{"compound": "GaAlAsSb", "space_group": "Pm", "method": "DFT (r2SCAN)", "formation enthalpy [eV atom⁻¹]": -0.36}
{"compound": "titanium tungsten vanadium oxide (TiW₂VO₈)", "space_group": "Cm", "method": "DFT (PBEsol)", "formation enthalpy [eV atom⁻¹]": -2.32}